hybrid DFT (HSE06) predicts that substitutional Sb on the La site (SbLa) in hexagonal lanthana (P-3m1) (charge +1, spin 1/2, about C3v symmetry, nucleus: La with 7 O at 2.40 to 2.75 Å, 5.65 Å from the atom with the most spin, mean of 3 alike) (remark: this charge is never the stable one; the isotropic part lacks core polarization) has an eigenvalue of the ¹³⁹La hyperfine interaction tensor with the smallest absolute value of 7.98 MHz, an intermediate-magnitude principal value of the ¹³⁹La hyperfine tensor of 8.05 MHz and a principal ¹³⁹La hyperfine coupling of largest magnitude of 12.3 MHz.